Calculated properties

| Crystal | System | Theory | Remark | Net Bader charge on the adsorbate [e] | Work function change on adsorption [eV] | Highest harmonic wavenumber of the adsorbate [cm-1] |
|---|---|---|---|---|---|---|
| CH2 on Mo(110) with 5.3 preadsorbed CH3 per nm² | 1.12 nm² cell | rev-vdW-DF2 | the layer rearranges into a higher form than its reference, and a lower one may exist | -0.85 | 0.13 | 2940 |
| atomic H coadsorbed with acetylacetonate on Ru(10-15) (acac preadsorbed at 1.8 per nm²) | 1.69 nm² cell, acac: acetylacetonate | rev-vdW-DF2 | - | -0.28 | 0.00 | 1137 |